Calculated properties

SnCdK2S4 (space group #5), S-site I (site 2 of 2), I doping level: 4.17%
functional: HSE06
computed largest Eg near the Fermi energy: 1.203 eV
computed energy gap between occupied and unoccupied states: 1.102 eV
total magnetization of the cell: 1 Bohr magnetons
maximum spin magnetic moment on a single atom: 0.196 Bohr magnetons
experiment: undoped SnCdK2S4 (monoclinic): band gap = 2.2 eV

In5AlAs3Sb3 (space group Amm2), neutral Al-on-Sb antisite (6-fold site), 24-atom cell
functional: HSE06
density of states within about 0.4 eV of the Fermi energy: 0.329 states/eV per atom